hafnium manganese nitride Hf3MnN [Cmcm], (110) surface, 9.3-Å-thick slab; r2SCAN (remark: doubtful); work function 3.4 eV
palladium copper arsenide Pd5CuAs [P4/mmm], Si(As), 1 out of 4; SevenNet-l3i5 (machine-learned potential); substitutional energy -0.8 eV
thallium nickel oxide TlNi3O6 [C2/m]; PBEsol; lattice parameter a 4.872 Å; unit-cell edge length b 8.446 Å; c lattice constant 6.543 Å; crystal density 6.069 g/cm3; mean NN distance 1.970 Å; conventional unit-cell parameter β 104.4 degrees
shcherbinaite (vanadium pentoxide), Sb(V), 1 out of 8; HSE06; substitutional energy 5.1 eV
palladium silver fluoride PdAgF4 [P2_1/c], Pd(Ag)^{×}, 24 atoms per supercell; HSE06; DOS within ~0.4 eV of E_F 0.176 states/eV per atom
Ti2Rh [I4/mmm]; r2SCAN+SOC; DOS within ~0.4 eV of E_F 0.558 states/eV per atom
Rh7Pt5 [C2/m]; PET-MAD-S 1.6 (machine-learned potential); Hill-averaged shear modulus G_H 111.9 GPa; aggregate Young's modulus Y (VRH) 291.3 GPa; Poisson's ratio ν_H in the Hill approximation 0.301
hafnium nickel silicide Hf2NiSi2 [P4/mbm]; MACE-MPA-0 (machine-learned potential); Hill-averaged shear modulus G_H 81.03 GPa; aggregate Young's modulus Y (VRH) 205.9 GPa; stiffness matrix element C11 195.1 GPa; stiffness matrix element C12 99.77 GPa; stiffness matrix element C13 132.5 GPa; stiffness matrix element C33 261.9 GPa
VPd3Cu2 [P4/mmm]; PBEsol; theoretical energy gap 0.0 eV
Pd-Au-Sn compound Pd6AuSn12 [R-3]; MS-PBEl (remark: doubtful); DOS within ~0.4 eV of E_F 0.469 states/eV per atom
Ba2GeNAs(010) slab [P2_1/m], 10.4-Å-thick slab; PET-MAD-S 1.6 (machine-learned potential); surface formation energy 0.5 J m⁻²
ThCr2Si2-type SrRh2As2(101) slab, 15.2-Å-thick slab; HISS (remark: doubtful: it includes the strain energy of another functional's geometry); surface formation energy 0.8 J m⁻²
tungsten molybdenum sulfide WMoS4 [Cm], Nb(Mo) (site 1 of 2), 1 out of 6; r2SCAN+D3(BJ)-ATM (remark: doubtful); cell spin magnetic moment 0.140 Bohr magnetons; largest on-site spin moment 0.029 Bohr magnetons
TaOsSb, (110) film, about 13 Å thick (on the ordered crystal's own axes), with Bi for the outermost Sb; MGGAC; IP 4.3 eV
In3Ga2P2As3 [Cm]; LDA; theoretical energy gap 0.0 eV
Sc-Ru-Pt-Sn compound ScRuPtSn [I-4m2], Ru(Sc)^{×}, 32-atom cell, chemical potentials of the pure elements; MS1 (remark: doubtful: it includes the strain energy of another functional's geometry); ΔE_f 3.2 eV
Mn-Ir-Rh compound Mn2Ir9Rh [P4/mmm], Zn(Rh), 1 out of 4; PBEsol; DOS within ~0.4 eV of E_F 0.959 states/eV per atom; spin polarization near the Fermi level 17.30 %; largest on-site spin moment 2.069 Bohr magnetons
Ca8As4BrClI2 [P2/m]; r2SCAN; harmonic mean of the directional hole effective masses 0.653 m_0; E_mix (ref. Ca4As2BrI and Ca4As2ClI, both R-3m) 1.314 meV atom⁻¹
magnesium hafnium platinum antimonide MgHfPt2Sb2 [I-42d], (110) surface, 11.1-Å-thick slab; SCAN+rVV10 (remark: doubtful: it includes the strain energy of another functional's geometry); surface formation energy 1.6 J m⁻²
iridium platinum silicide IrPtSi [F-43m], (110) surface, 11.9-Å-thick slab; r2SCAN; DOS within ~0.2 eV of E_F 0.394 states/eV per atom
BaTa2As2O11 [R-3m], Ge(As), 25% Ge-doped; SCAN+rVV10 (remark: doubtful: the cell's symmetry or starting geometry may have kept it from a lower structure); largest on-site spin moment 0.359 Bohr magnetons
Co-Ni-Cu compound Co4NiCu [P-6], Vac(Cu)^{×}, 36 atoms per supercell; r2SCAN; DOS within ~0.4 eV of E_F 0.820 states/eV per atom; spin polarization near the Fermi level -65.83 %; largest on-site spin moment 2.021 Bohr magnetons
sodium thorium arsenide Na2ThAs2 [P-3m1], Vac(As)^{×}, 45 atoms per supercell; r2SCAN+D4; theoretical largest energy gap near the Fermi level 0.752 eV; theoretical E_gap (HOMO-LUMO) 0.000 eV
Bi2Ge3O9 [P6_3/m]; r2SCAN+D3(BJ); theoretical largest energy gap near the Fermi level 3.692 eV; theoretical E_gap (HOMO-LUMO) 3.692 eV
YB6 (yttrium hexaboride) [Pm-3m]; vdW-DF3-opt1; DOS within ~0.4 eV of E_F 0.124 states/eV per atom
Pd3Bi [Pmma], Si substituting for Bi (site 2 of 2), 1 in 8; rMS-RPBEl; substitutional energy -0.5 eV
ZrTaC [C2/m], (110) surface, 9.1 Å film; SG4; theoretical energy gap 0.0 eV
Mg6SiO8 [Fm-3m], Vac(Mg)^{×}, 60 atoms per supercell; r2SCAN+rVV10; theoretical largest energy gap near the Fermi level 5.494 eV; theoretical E_gap (HOMO-LUMO) 0.000 eV
tin zinc oxide Sn3ZnO4 [Amm2]; HISS; theoretical energy gap 1.6 eV
Y2PtIn [P4/mmm], (110) surface, 10.0 Å film; r2SCAN; surface formation energy 1.0 J m⁻²
Ge7C [Pm], Al substituting for Ge (site 3 of 7), 1 in 28; PBEsol; substitutional energy -0.1 eV
TaMnFeSn [F-43m]; r2SCAN; harmonic mean of the directional hole effective masses 0.521 m_0